First-principles data

1. trigonal ordered CdS0.5Te0.5 (#156), +3% equibiaxial strain in (0001): B3LYP calculated minimum vertical band gap 1.342 eV
2. trigonal GeVCSn (#156): PET-OMat-S (machine-learned potential) Hill-averaged shear modulus GH 14.51 GPa, Hill Young's modulus EH 40.53 GPa, C11 80.33 GPa, C12 46.99 GPa, C13 83.15 GPa, C33 132.2 GPa